First-principles data

At the DFT-PBEsol level, Sn4GeTe5 (space group I4/mmm) shows a lowest optical phonon at the zone centre (negative if imaginary) of -82.32 cm⁻¹.

At the rVV10 level, triclinic C22H24Te4 (space group P-1, no. 2) shows a lowest optical phonon at the zone centre (negative if imaginary) of 12.18 cm⁻¹.

At the PET-OMat-S (machine-learned potential) level, orthorhombic HfRuSi (space group Pnma, no. 62) shows a lowest optical phonon at the zone centre (negative if imaginary) of 94.83 cm⁻¹.

At the DFT-PBEsol level, hexagonal B3ReU (space group P6_3/mmc, no. 194) (+1.2% (0001) biaxial strain) shows a lowest optical phonon at the zone centre (negative if imaginary) of 123.1 cm⁻¹.

According to MACE-MPA-0 (machine-learned potential), 4H-Ge (strained +4.5% in shear between [0001] and [11-20]) has a lowest optical phonon at the zone centre (negative if imaginary) of 56.19 cm⁻¹.

At the PET-OMat-S+D3(BJ) (machine-learned potential) level, monoclinic Hf3PtS2Se6 (space group P2/m, no. 10) shows a lowest optical phonon at the zone centre (negative if imaginary) of -41.55 cm⁻¹.

At the SevenNet-0 (machine-learned potential) level, rutile-type F2Pd shows a lowest optical phonon at the zone centre (negative if imaginary) of 42.10 cm⁻¹.

At the PET-OMAD-S (machine-learned potential) level, rhombohedral CaGaZn2 (space group R-3m, no. 166) shows a lowest optical phonon at the zone centre (negative if imaginary) of 101.2 cm⁻¹.